First-principles data

Formula  Space group  System  Functional  Remark  Result
the aqueous cleavage of the Zr-O bond of Zr(OH)3-OZr(OH)3 (a cluster model of ZrO2) by H3PO4  -  4 further explicit waters, etchant at 1 mol/L, a path on which the metal first binds the new group  ωB97M-V/C-PCM//B3LYP-D4  this method missed its lab check; the change with temperature is unreliable; a lower path may exist; the metal has fewer neighbors than in many solids, so may react far more easily than its film; the metal may hold too few waters; ωB97M-V's barriers on metals are below measured ones; forms with a further bridge, which can be much lower, were left out  log10 of the Eyring rate constant per bond (s⁻¹) at 80 °C and 1 M etchant 0.1; log10 of the Eyring rate constant per bond (s⁻¹) at 160 °C and 1 M etchant 2.4
C11b MoSi2 (114)[1-10] symmetric tilt grain boundary containing interstitial O  -  1 solute atom per 0.81 nm²  DFT (PBEsol)  not checked against measurements; the fracture surfaces are metastable  free-surface minus interface segregation energy per solute atom (Rice-Wang, negative = embrittling), with the solute at its as-cleaved surface site -1.68 eV
the aqueous cleavage of the Si-O bond of Si(OSiH3)2Cl-OSiH3 (a cluster model of SiO2) by F⁻  -  3 further explicit waters, etchant at 1 mol/L, associative path  r2SCAN-D4/SMD//B3LYP-D4  this method missed its lab check  G_rel of the intermediate (adduct, 25 °C, separated reactants as reference) 0.7 kJ mol⁻¹; ΔG of the product complex vs. separated reactants (25 °C) 2.3 kJ mol⁻¹
an O vacancy near the interface of HfO2/SiO2 on Si(001) (model 2)  -  0.1 Å into the amorphous SiO2 from interface 3, the second interface of SiO2 with HfO2, at a site bonded to 1 Hf + 1 Si, Fermi level at the VBM of Si, against O2 molecules  DFT (r2SCAN)  one site in one model; not checked against measurements  formation energy for a defect charge of 0 5.91 eV
gaseous WOBr3  -  name: tribromooxotungsten  binary-encounter-Bethe (BEB) theory on G0W0 levels//ωB97X-D3(BJ)  not checked against measurements  maximum total electron-impact ionization cross section 18.5 Å²; electron energy at which the ionization cross section peaks 67 eV
monoclinic HfO2  P21/c  Al on Hf's site next to a vacancy of O, on the O site with 4 Hf neighbours at a mean 2.20 Å, net spin 1 μB at charge 0 and 0 μB at charge -1, in a metastable form at charge 0  HISS  such values missed their lab check  E_rel (q = 0, from the q = -1 geometry) 1.07 eV; S_HR in charge state 0, from the geometry of charge state -1 31; effective phonon energy at charge 0, 0/-1 configuration coordinate 29 meV; E_rel (q = -1, from the q = 0 geometry) 1.05 eV; S_HR in charge state -1, from the geometry of charge state 0 30; effective phonon energy at charge -1, 0/-1 configuration coordinate 29 meV
the gas-phase dissociation TeCl(NHtBu)⁺ → TeCl + NHtBu⁺ (rearranged)  -  -  ωB97M-V//ωB97X-D3(BJ)  not checked against measurements; the ion is at best metastable  dissociation energy (T = 0 K) -0.70 eV
gaseous Co(Si(OH)3)Cp  -  -  ωB97X-D3(BJ)  a ground state's spin is unsure  permanent dipole moment 2.00 D
zinc-blende SiGe  F-43m  vacancy of Si next to interstitial H, an ordered alloy, net spin 0 μB at charge +1 and 1 μB at charge 0  DD-r2SCAN  such values missed their lab check  E_em for electron capture at q = +1 (vertical, if radiative) 0.96 eV; vertical photoionization energy for hole emission from charge state +1 0.13 eV
amorphous oxide with a metal composition of In:Ga:Zn = 2:3:1  -  In atom (neighbours O at 2.12, 2.13 and 2.20 Å; H at 1.93 Å; nearest metal Ga at 2.85 Å; 1.93 Å from the defect) at an O vacancy holding one H (charge 0; as H on metal; the missing O was bonded to 2 In, 1 Ga and 1 Zn; nearest metals In at 2.0 Å, Zn at 2.2 Å, Ga at 2.4 Å, In at 2.9 Å and Ga at 3.5 Å)  LAK on r2SCAN geometries  not checked against measurements; a learned potential made the glass; it may ionize in a larger cell; the isotropic part lacks core polarization; this form is never the stable one in HSE06  a_iso(¹¹⁵In) 669 MHz; ¹¹⁵In HFCC (smallest-magnitude principal component) 599 MHz; intermediate-magnitude principal value of the ¹¹⁵In hyperfine tensor 605 MHz; largest-magnitude principal value of the ¹¹⁵In hyperfine tensor 802 MHz
OH-terminated Si(111) (one OH per surface Si atom)  -  band of the Si-O stretch of OH bonded to Si (mixed with the bend of OH bonded to Si; motion of the slab's own bonds; 5 modes per cell) at the reacting site after the step O-H* + HfCl4 → O-HfCl3* + HCl, simulation cell of 1.2 nm²  DFT (PBEsol)  an idealized termination; the product may have lower forms  average interatomic distance in the bonds that stretch 1.667 Å
rutile GeO2 (P42/mnm) with Nb on 6.25% of the Ge sites (2.2×10²¹ cm⁻³)  -  periodic array of neutral dopants, at the undoped r2SCAN lattice, no spin-orbit coupling  TASK on r2SCAN geometries  not checked against measurements  M_rms·V_cell for dopant scattering of electrons (q = 0.90 Å⁻¹, states 1.89 eV from E_c) 49 eV Å³